HSE06+D3(BJ) predicts that Na₆AsPS₄Se₄ in P1 (remark: doubtful: it includes the strain energy of another functional's geometry) has an enthalpy of mixing ΔH_mix from the P21 end members Na₃PS₂Se₂ and Na₃AsS₂Se₂ of 0.700 meV per atom.